{"formula": "P42/mnm SnO2 containing 5.7×10²⁰ F atoms/cm³ in place of 1.04% of the O atoms", "case": "neutral dopants in a periodic supercell, undoped r2SCAN lattice parameters, without SOC", "xc": "LAK on r2SCAN geometries", "remark": "the same calculation in HSE06 missed its lab check", "m_opt,∥c (undoped host, RBA, matched electron concentration) [m₀]": 0.309, "Drude effective mass transverse to the c axis of the dopant-free host with the same number of electrons in rigid bands [m₀]": 0.376}
{"formula": "Si–N bond cleavage by F⁻ in the silicon nitride cluster model SiF3-N(SiH3)2 in aqueous solution", "case": "explicit solvation by 3 further H2O, 1 mol dm⁻³ etchant, by an associative mechanism", "xc": "LC-ωPBE-D3(BJ)/SMD//B3LYP-D4", "remark": "this method missed its lab check", "TS4 Gibbs energy ΔG referenced to the separate reactants at 25 °C (Si–N bond rupture) [kJ mol⁻¹]": -21.3, "product-complex free energy at 25 °C, referenced to the free reactants [kJ mol⁻¹]": -47.7}
{"formula": "polar orthorhombic (Pca21) ZrO2 with In on 12.5% of the cation sites and Ta on 12.5% of the cation sites", "case": "no applied stress, one quasirandom Zr24In4Ta4O64 supercell, single-domain homogeneous reversal, Pbcm-mediated, O crossing from one side of the cation planes to the other", "xc": "r2SCAN+rVV10", "remark": "this method missed its lab check; real films switch at far lower fields", "intrinsic coercive field from the maximum slope of the switching path, forward [MV/cm]": 15.6, "intrinsic coercive field for backward switching, from the steepest slope of the energy path [MV/cm]": 13.9}
{"formula": "Al substituting for Mo at the (112)[1-10] symmetric tilt grain boundary in C11b MoSi2", "case": "one solute atom per 0.82 nm²", "xc": "RPBE", "remark": "not checked against measurements", "energy of the solute at its most stable segregation site minus that on a substitutional site in bulk MoSi2 [eV]": -1.42}
{"formula": "Nb(110) with 3.3 F per nm² on its terrace", "case": "etch step *NbF4 + *F → NbF5(g) (the Nb is an adatom, and takes F from the terrace), 1.23 nm² cell", "xc": "RPBE//r2SCAN+rVV10", "remark": "not checked against measurements; no saddle was found", "activation barrier [eV]": 1.88}
{"formula": "amorphous In-Ga-Zn oxide (In:Ga:Zn = 4:2:3)", "case": "O atom (bonded to 3 In; 3.40 Å from the defect) at an O vacancy holding two H (charge +2; as one H on metal and a hydroxyl; the missing O was bonded to 4 In; nearest metals In at 2.1 Å, In at 2.3 Å, In at 2.6 Å, In at 2.6 Å and In at 3.3 Å)", "xc": "r²SCAN", "remark": "not checked against measurements; a learned potential made the glass; without the cell's charged background, about 0.2 eV higher per unit of positive charge; with the core hole its sign may differ", "initial-state O 1s binding energy relative to the average for oxygen in the defect-free film [eV]": -0.38, "initial-state contribution to the O 1s binding energy shift, referenced to the same atom with no defect present [eV]": 0.15}
{"formula": "cubic Cu", "sg": "Fm-3m", "case": "F interstitial", "xc": "RPBE + defect scattering theory", "remark": "another form has nearly the same energy", "specific residual resistivity (dilute limit) [μΩ cm per at.%]": 4.04}
{"formula": "bare Mo(110)", "case": "reaction SiPh(OMe)3 → C9H13O3Si* + H* (by C-H scission; SiPh(OMe)3 = trimethoxy(phenyl)silane), 1.12 nm² cell, gas at 10 Pa", "xc": "transition-state theory on r2SCAN+rVV10", "remark": "this method missed its lab check on sticking probabilities; crowded by its periodic images; with estimated vibrations", "Arrhenius activation energy of the reaction from the adsorbed state at 250 °C [eV]": 0.77, "log10(A / s⁻¹) for the reaction from the adsorbed state at 250 °C": 12.2, "lg(k/s⁻¹) for the reaction starting from the adsorbed state, 250 °C": 4.7, "log10 of the rate constant of the reverse reaction in s⁻¹ at 250 °C": -1.3, "log10 of the reactive uptake coefficient at 250 °C": 0.0}
{"formula": "gas-phase dissociation ZnMe(SiMe3)⁻ → ZnMe⁻ + SiMe3", "xc": "ωB97M-V//ωB97X-D3(BJ)", "remark": "not checked against measurements; the ion is at best metastable", "energy of dissociation at 0 K [eV]": 1.85}
{"formula": "the Al-terminated θ-CuAl2(110) / 8.2 Cl atoms per nm² / Al2-terminated θ-CuAl2(110) junction", "case": "listed from the bottom up, close-packed rows parallel", "xc": "r²SCAN", "remark": "this method missed its lab check; an idealized interface; a small or negative work is unsure", "interface-stack work of separation, weakest plane [J m-2]": 0.03}
{"formula": "dissociative electron ionisation of an isolated IrFCl3 molecule into IrFCl2⁺, atomic chlorine and 2 outgoing electrons", "xc": "CCSD(T)//ωB97X-D3(BJ)", "remark": "not checked against measurements; a ground state's spin is unsure", "thermochemical threshold at 0 K [eV]": 12.15}
{"formula": "GaN", "case": "Fe-on-Ga substitution, q = +1, S = 4/2, n_def = 1×10²⁰ cm⁻³, without phonon–carrier scattering, orientational average", "xc": "PBEsol (partly with r2SCAN force constants) + T-matrix and Boltzmann transport", "remark": "the same calculation in r2SCAN missed its lab check on dopants that give free carriers; the defect's scattering is probably a little low; leaves out scattering by the defect's spin or reorientation; from a small supercell, whose images affect the defect strongly; sensitive to a small gap between the defect's levels", "κL reduction at 300 K [%]": 51, "extra thermal resistivity at T = 300 K [m K/kW]": 4.6}
{"formula": "cubic rocksalt (B1) Al0.75Sc0.25N with 12.5% yttrium substitution on the cation sublattice", "case": "no applied stress, one SQS realization with cell contents Al30Sc12Y6N48", "xc": "HSE06 on r2SCAN+rVV10 geometries", "remark": "this method missed its lab check", "calculated bandgap energy (counting any defect levels) [eV]": 2.14}
{"formula": "isolated neutral S–Sb diatomic system", "case": "lowest electronic state obtained, classical binary collision, repulsive part of the potential only, sulfur on antimony at rest, incident energy in the lab frame", "xc": "scalar-relativistic r2SCAN", "remark": "not checked against measurements", "stopping cross section due to elastic nuclear collisions at 126 eV [eV Å²]": 180, "stopping cross section due to elastic nuclear collisions at 379 eV [eV Å²]": 320, "stopping cross section due to elastic nuclear collisions at 1263 eV [eV Å²]": 554, "stopping cross section due to elastic nuclear collisions at 3790 eV [eV Å²]": 798}
{"formula": "clean β-Si3N4(0001) surface", "case": "C atom (in C2H3O; bonded to 3 H and C) of reacted acetic acid (split into C2H3O (on N and Si) and OH (on Si)), adsorbate coverage of 0.67 per nm²", "xc": "r2SCAN ΔSCF on r2SCAN+rVV10 geometries", "remark": "not checked against measurements; the surface is metastable, as it has a lower form; other products may be lower", "C 1s XPS chemical shift referenced to the C atom bonded to C and 3 H in the free AcOH molecule [eV]": -0.34, "C 1s chemical shift in the initial-state approximation, referenced to carbon bonded to 3 H and one C in the free AcOH molecule [eV]": 1.04, "core-hole screening contribution to the C 1s binding energy shift with respect to C bound to 3 H and another C in gaseous AcOH [eV]": -1.38}
{"formula": "bare Ru(0001) surface", "case": "reaction [C5HF6O2]* + HfCp(NMe2)3 → NMe2* + [C5HF6O2]Hf(C5H5)(NMe2)2* (HfCp(NMe2)3 = (cyclopentadienyl)tris(dimethylamido)hafnium) at a full inhibitor layer of hexafluoroacetylacetone (enol) (bound by Hhfac → C5HO2F6* + ½ H2; 2.5 per nm²), lateral cell area: 1.57 nm²", "xc": "optB88-vdW//r2SCAN+rVV10", "remark": "not checked against measurements; from a constrained structure, not a true saddle", "transition-state energy relative to the separated reactants [eV]": 2.92, "activation energy from the adsorbed state [eV]": 3.97}